Simulation summary

- trigonal Mg3Zn3S4Te2 (No. 156), V_Te^× (next to 4 Mg), 36-atom cell, from the pure elements: PET-OMAD-S (machine-learned potential) formation energy E_f 2.03 eV